First-principles data

1. Ba₄InBi [C2/c]: r²SCAN plasma frequency 1.56 eV, rms Fermi velocity ⟨v_F²⟩^(1/2) 3.47 ×10⁵ m/s, ρ0 × λ 78.9 ×10⁻¹⁶ Ω m², plasma frequency along the direction where it is lowest 1.09 eV, highest plasma frequency ωp in any direction 2.22 eV, product of resistivity and electron mean free path along the most favourable axis 44.5 ×10⁻¹⁶ Ω m²
2. Ba₃Pd₄In₂ [C2/m]: r²SCAN plasma frequency 2.84 eV, rms Fermi velocity ⟨v_F²⟩^(1/2) 4.42 ×10⁵ m/s, ρ0 × λ 29.0 ×10⁻¹⁶ Ω m², plasma frequency along the direction where it is lowest 2.12 eV, highest plasma frequency ωp in any direction 3.21 eV, product of resistivity and electron mean free path along the most favourable axis 24.0 ×10⁻¹⁶ Ω m²
3. dhcp elemental gadolinium [P6₃/mmc]: r²SCAN plasma frequency 2.54 eV, rms Fermi velocity ⟨v_F²⟩^(1/2) 3.74 ×10⁵ m/s, ρ0 × λ 28.9 ×10⁻¹⁶ Ω m², plasma frequency along the direction where it is lowest 0.56 eV, highest plasma frequency ωp in any direction 3.09 eV, product of resistivity and electron mean free path along the most favourable axis 19.7 ×10⁻¹⁶ Ω m²
4. Zr₄PdAg [P4/mmm]: r²SCAN plasma frequency 3.80 eV, rms Fermi velocity ⟨v_F²⟩^(1/2) 5.08 ×10⁵ m/s, ρ0 × λ 18.7 ×10⁻¹⁶ Ω m², plasma frequency along the direction where it is lowest 3.17 eV, highest plasma frequency ωp in any direction 4.07 eV, product of resistivity and electron mean free path along the most favourable axis 15.6 ×10⁻¹⁶ Ω m²